First-principles data

## Mo(CH3C(CH2)(CH3)N)((CH3)3CN)(N(CH3)2)2 adsorbed on Si-terminated Mo3Si(110)
rev-vdW-DF2 results
q_ads (Bader): -2.22 e
work function change upon adsorption at one adsorbate per 2.03 nm²: -0.82 eV
wavenumber of the stiffest harmonic adsorbate mode: 3109 cm^-1